Simulation summary

With DFT (PBEsol), we obtain for AlInS$_2$ (C2) (remark: doubtful) an electron band mass of 0.38 m_0.